Q: What does ωB97X-D3(BJ) give for gaseous Ru(C2H4)(CO)2⁻ (doublet, anion of: dicarbonyl(ethylene)ruthenium)?
A: The zero-point vibrational energy (ZPVE) is 1.858 eV.

Q: What does rev-vdW-DF2 give for scission of surface-bound CH2C(C)C(CHC)CHCHCC into surface-bound CCHCCHCHCC and CH2CC on Ru(10-11)?
A: The transition-state C–C bond length for the bond being broken is 2.01 Å, the abs(ν_imag) at the TS, rigid slab is 339 1/cm, the q_ads(TS), net Bader charge is -2.09 e and the ZPE correction to E_a,fwd is -0.05 eV.

Q: What does r2SCAN+rVV10 on rescaled rev-vdW-DF2 geometries give for O at a subsurface interstitial site of Ir(111) (the most weakly bound atom of an adsorbed layer of 10.3 O atoms/nm² (6 per cell), with the others left on the surface, most stable site 2.15 to 4.3 Å deep) (remark: the same calculation in rev-vdW-DF2 missed its lab check on pure metals)?
A: The E − E(O on surface) is 3.05 eV.

Task: estimate the LAK on r2SCAN geometries result for an O atom (bonded to 2 In and 2 Zn; 3.68 Å from the defect) at an O vacancy holding one H (charge +1; as H on metal; the missing O was bonded to 3 In and 1 Zn; nearest metals Zn at 1.8 Å, In at 2.2 Å, In at 2.3 Å, In at 2.5 Å and Zn at 3.0 Å) in InGaZnO4 (amorphous) (remark: such values missed their lab check; a learned potential made the glass).
Answer: electric quadrupole coupling constant C_Q of the O-17 nucleus -2.77 MHz

Q: What does r2SCAN+rVV10 give for a shorted BaTiO3 FeCAP (P4mm phase, (001) orientation) with IrO2-terminated SrIrO3(001) on both sides (17 cation planes thick, ending in BaO, cubic perovskite SrIrO3 strained to fit the film, abrupt single-domain model, at the interface that the polarization points away from) (remark: not checked against measurements)?
A: The number of contacts per unit area between film O and electrode Ir atoms is 6.4 per nm², the shortest O(film)–Ir(electrode) distance is 1.99 Å, the interatomic distance averaged over O(film)···Ir(electrode) contacts is 1.99 Å, the number of contacts per unit area between film Ba and electrode O atoms is 25.4 per nm², the shortest Ba(film)–O(electrode) distance is 2.95 Å and the interatomic distance averaged over Ba(film)···O(electrode) contacts is 2.95 Å.

Task: estimate the HSE06-D3(BJ)//r2SCAN+rVV10 result for the reaction O-H* + MoO2Cl2 → O-MoO2Cl* + HCl at a full inhibitor layer of acetylacetone (enol) (bound by Hacac → C5H7O2* + H*; 0.7 per nm²) on amorphous SiO2 with 4.1 OH per nm² (1.45 nm² cell) (remark: not checked against measurements; one patch of a glass that a learned potential made; the slab has a lower form).
Answer: ΔE_TS (vs. separated reactants) -0.31 eV, transition-state energy relative to the adsorbed state 0.77 eV, adsorbed-product state energy with respect to the isolated reactants -0.84 eV and net reaction energy with reactants and products at infinite separation -0.27 eV

Task: estimate the r2SCAN + Boltzmann transport with a constant mean free path result for LaAg3Al2 (space group P6/mmm) (r2SCAN structure) (remark: this method missed its lab check).
Answer: low-field Hall coefficient R_0 for H ∥ a at T = 295 K 1.46 ×10⁻¹⁰ m³/C, low-field ordinary Hall coeff. (295 K, B ∥ c, n-type negative) 3.41 ×10⁻¹⁰ m³/C and direction-averaged ordinary low-field Hall coefficient R_H at 295 K (negative for electrons) 2.11 ×10⁻¹⁰ m³/C

Q: What does r2SCAN-D4//ωB97X-D3(BJ) give for the gas-phase dissociative ionization e⁻ + CoHF2 → CoF2⁺ + H + 2 e⁻ (remark: not checked against measurements)?
A: The thermodynamic threshold energy at 0 K is 12.26 eV.

Task: estimate the r2SCAN-D4//ωB97X-D3(BJ) result for gaseous MoCl3I (name: trichloroiodomolybdenum) (remark: the singlet is spin-contaminated, so the true gap is probably about twice this).
Answer: E_el(S = 0) − E_el(S = 1) 0.40 eV

Q: What does ωB97X-D3(BJ) give for the transition state of the gas-phase ligand exchange Rh(CH2CHCHCH2)Cp + AlH3 → RhH(CH2CHCHCH2) + AlH2Cp (singlet path, step 1 of 2)?
A: The imag. freq. (abs. value) is 221 1/cm, the additional inter-reactant Rh–Al bond distance is 2.98 Å, the MBO(Rh–Al) for the additional bond between reactants 1 and 2 is 0.18 and the net Hirshfeld charge on the first reactant moiety is 0.28 e.

Task: estimate the PBE0-D3(BJ)//ωB97X-D3(BJ) result for the gas-phase dissociation GaCl(NMe3) → Ga(NMe3) + Cl (remark: not checked against measurements).
Answer: BDE(0 K) 4.77 eV

Task: estimate the ωB97X-D3(BJ) result for gaseous GaF3(CO)⁻ (doublet, anion of: carbonyltrifluorogallium).
Answer: zero-point vibrational energy (ZPVE) 0.332 eV, lowest normal-mode frequency (harmonic) 60 1/cm and highest harmonic frequency ω_max 1896 1/cm

Task: estimate the DFT (r2SCAN) result for In on Zn's site in zinc-blende ZnSe (space group F-43m).
Answer: Q_Bader(In), q = +1 1.18 e

Task: estimate the DFT (PBEsol) result for Mn-for-Si substitution at the Σ11 (113)[1-10] symmetric tilt grain boundary in cubic fluorite-type CoSi2 (one solute atom per 0.94 nm²) (remark: not checked against measurements; the fracture surfaces are metastable).
Answer: Rice-Wang embrittlement energy per solute atom, signed negative for embrittlers and positive for cohesion enhancers, solute not redistributed after cleavage 0.39 eV

Q: What does ωB97M-V//ωB97X-D3(BJ) give for the gas-phase dissociation Ir(iPr-amd)(CO)⁺ → Ir(iPr-amd)⁺ + CO (iPr-amd: N,N'-diisopropylacetamidinato) (remark: not checked against measurements; far from the other functionals)?
A: The energy of dissociation at 0 K is 2.26 eV.

Q: What does RPBE//r2SCAN+rVV10 give for the reaction Zr* + 4 Hhfac(g) → Zr vacancy holding 4 H + Zr(hfac)4(g) at a top Zr atom (originally bonded to 6 O) on bare monoclinic ZrO2(-111) (1.33 nm² cell) (remark: r2SCAN+rVV10 missed its lab check on which materials etch)?
A: The energy change of the overall reaction per etched atom is -1.37 eV.

Task: estimate the transition-state theory on ωB97M-V//r2SCAN+rVV10 result for butanal adsorbed on a-Al2O3 with a surface OH coverage of 7.2 per nm² (1.11 nm² cell) (remark: not checked against measurements; includes a surface proton's move; one patch of a glass that a learned potential made; the slab has a lower form).
Answer: E_a(molecular desorption, 250 °C) in the Arrhenius rate law 1.08 eV, decadic logarithm of the molecular desorption rate constant in s⁻¹ at 150 °C 5.0, decadic logarithm of the molecular desorption rate constant in s⁻¹ at 250 °C 7.5, decadic logarithm of the molecular desorption rate constant in s⁻¹ at 350 °C 9.2 and decadic logarithm of the molecular desorption rate constant in s⁻¹ at 450 °C 10.4

Q: What does ωB97M-V//ωB97X-D3(BJ) give for the gas-phase dissociation CrI3⁺ (rearranged) → CrI2⁺ (rearranged) + I (remark: not checked against measurements; unsure, as CCSD(T) disagrees; includes a large, rough spin-orbit shift)?
A: The energy of dissociation at 0 K is 1.46 eV.

Q: What does r2SCAN+rVV10 give for the reaction SiHSiH3(g) + H* → SiH2(SiH3)* (insertion in a surface bond) at a surface Si atom on hydrogen-covered silicon (111) surface (1.15 nm² cell) (remark: not checked against measurements; a structure isn't fully relaxed)?
A: The reaction energy from separated reactants to product is -3.01 eV.

Task: estimate the r2SCAN-D4//ωB97X-D3(BJ) result for an intermediate in the gas-phase ligand-exchange reaction SiF4 + Al(CH3)2Cl → SiClF3 + Al(CH3)2F (singlet, with both the old and the new bonds) (remark: not checked against measurements).
Answer: H_rel (298 K, separated reactants as zero) 6.7 kJ/mol

Q: What does DD-RSH-CAM give for C on B's site in Al7BN8 (space group Cm) (an ordered alloy) (remark: this method missed its lab check)?
A: The most positive stable charge state is 1 e and the minimum stable charge state is -1 e.

Task: estimate the r2SCAN+rVV10 result for the reaction O-H* + MoF6 → O-MoF5* + HF (first ligand exchange) on monoclinic HfO2(-111) ALD starting surface with 2.3 terminal hydroxyls and 2.3 bridging hydroxyls (OH) per nm² (1.31 nm² cell) (remark: other bonds change too).
Answer: R(H-F) in the transition-state geometry, new bond 1.29 Å, R(Mo-O) in the transition-state geometry, new bond 2.04 Å, transition-state interatomic distance of the O–H bond broken in the reaction 1.10 Å, transition-state interatomic distance of the Mo–F bond broken in the reaction 2.97 Å and lower bound on the imaginary frequency of the transition state 238 1/cm

Task: estimate the transition-state theory on r2SCAN+rVV10 result for the reaction MoOCl4 → MoOCl3* + Cl* at a full inhibitor layer of acetic acid (bound by AcOH → C2H3O2* + ½ H2; 7.4 per nm²) on bare W(110) (1.48 nm² cell, gas at 10 Pa) (remark: not checked against measurements; each molecule is taken to wait as the bound ion; from a constrained structure, not a true saddle; the adsorbed precursor is ionized, so this holds only at about one per cell; the inhibitors move aside, over an unknown barrier; the product can fall back, so it assumes a further step that takes 1 s; the top may be a constrained point on the way into the layer; with estimated vibrations).
Answer: log10 of the net rate per site in s⁻¹ at 250 °C, ignoring competing reactions -12.9, log10 of the net rate per site in s⁻¹ at 400 °C, ignoring competing reactions -9.3 and log10 of the net rate per site in s⁻¹ at 550 °C, ignoring competing reactions -8.0

Task: estimate the transition-state theory on optB88-vdW//r2SCAN+rVV10 result for the reaction O-H* + Hf(NEtMe)4 → O-Hf(NEtMe)3* + HNEtMe (Hf(NEtMe)4 = tetrakis(ethylmethylamido)hafnium) on amorphous Ta2O5 with 4.7 OH per nm² (1.27 nm² cell, gas at 10 Pa) (remark: r2SCAN+rVV10 missed its lab check on sticking probabilities; an upper limit; crowded by its periodic images; no saddle was found; one patch of a glass that a learned potential made; the slab has a lower form).
Answer: log10 of the net rate per site in s⁻¹ at 150 °C, ignoring competing reactions 4.1, log10 of the net rate per site in s⁻¹ at 250 °C, ignoring competing reactions 4.1, log10 of the net rate per site in s⁻¹ at 350 °C, ignoring competing reactions 4.0 and log10 of the net rate per site in s⁻¹ at 450 °C, ignoring competing reactions 4.0

Task: estimate the r2SCAN+rVV10 result for P21/c Hf0.5Zr0.5O2 with 6.25% of the cations replaced by Al, charge-balanced by O vacancies at 1.56% site concentration (clamped to the polar phase's (001) plane at +1% biaxial strain, in its own lowest orientation, one quasi-random Hf15Zr15Al2O63 cell).
Answer: effective coordination of O atoms 3.3 and average bond length of O 2.106 Å

Q: What does r2SCAN with semicore states give for a Zn atom (bonded to 4 O at 1.90 to 2.23 Å) in In-Ga-Zn oxide (amorphous, 4:2:3 metal atomic ratio) (defect-free, quenched sample 6) (remark: such values missed their lab check; a learned potential made the glass)?
A: The ⁶⁷Zn quadrupole coupling C_Q (eQV_zz/h) is 31.8 MHz.

Task: estimate the RPA+rSE@PBEsol//r2SCAN+rVV10 result for an atomic O adsorbate on a free-standing single layer of MoS2 (coverage 0.72 per nm²) (remark: not checked against measurements).
Answer: adsorption energy, defined as E(adsorbate/surface) − E(surface) − E(free adsorbate) -3.23 eV

Q: What does r2SCAN+rVV10 give for an inhibitor layer of bis(dimethylamino)dimethylsilane (bound by SiMe2(NMe2)2 → SiC6H17N2* + ½ H2) on bare Cu(111) (1.48 nm² cell) (remark: this method missed its lab check on layers' densities and losses; the full layer is unfavourable at 200 °C and 100 Pa; this layer may not form)?
A: The ΔE_rxn per added molecule, 1.3 → 2 nm⁻² is 0.01 eV and the ΔE_rxn per added molecule, 2 → 2.7 nm⁻² is 0.39 eV.

Q: What does PBEsol ΔSCF on r2SCAN+rVV10 geometries give for a surface Si atom (bonded to 3 N, and to O of the adsorbate; 0.1 Å below the adsorbate-free surface's top heavy atom) beside reacted MeOH (split into CH3O (on Si) and H (on N)) on bare β-Si3N4(0001) (coverage 0.67 per nm²) (remark: its lab check passed, but had no case like this; the surface is metastable, as it has a lower form; other products may be lower)?
A: The Si 2p3/2 binding energy (referenced to the vacuum level of the adsorbate-free surface, calibrated to one measured line) is 107.19 eV and the XPS chemical shift of Si 2p3/2 from the substrate component is 0.46 eV.

Q: What does ωB97M-V/SMD//B3LYP-D4 give for the second intermediate in the aqueous cleavage of the Si-Si bond of SiH(OH)-SiH2 in the ring SiH(OH)(SiH2)3 (a cluster model of amorphous silicon) by HF (3 further explicit waters, etchant at 1 mol/L, associative path; at this point: with the bond broken and a new group on the center)?
A: The IAO partial charge of the central Si is 1.25 e, the q_IAO(leaving Si) is -0.30 e and the WBI(Si–F, new bond) is 0.58.

Task: estimate the DFT (r2SCAN) result for a Ga atom (bonded to 4 O; 2.65 Å from the defect) at interstitial H (charge -1; as H on metal; nearest metals Ga at 1.5 Å, Ga at 2.7 Å, In at 2.8 Å, Ga at 3.0 Å and Ga at 3.0 Å) in amorphous In-Ga-Zn oxide (In:Ga:Zn = 1:2:1) (remark: not checked against measurements; a learned potential made the glass; usually not the lowest form at this charge; includes a lasting rearrangement of the glass; without the cell's charged background, about 0.2 eV higher per unit of positive charge; with the core hole its sign may differ).
Answer: initial-state ΔBE(Ga 1s) vs. the Ga mean in the defect-free film -0.19 eV and Ga 1s binding energy shift in the initial-state approximation, relative to the same atom without the defect 0.10 eV

Q: What does HSE06 ΔSCF on r2SCAN+rVV10 geometries give for a C atom (bonded to 2 H and 2 C; one of 2 alike) of gaseous 1,3-cyclohexadiene (chd) (isolated molecule)?
A: The C 1s binding energy (referenced to the vacuum level, calibrated to one measured line) is 290.72 eV and the ΔE_B(C 1s) relative to C bound to 4 H in CH4(g) is -0.12 eV.